{"formula": "AuAsTe", "sg": "Pca21", "xc": "optB88-vdW", "remark": "doubtful: it includes the strain energy of another functional's geometry", "ΔE_f [eV/atom]": 0.05}
{"formula": "V4MoRh5", "sg": "P4/mmm, tetragonal", "xc": "GGA-PBEsol", "ΔE_f [eV/atom]": -0.34}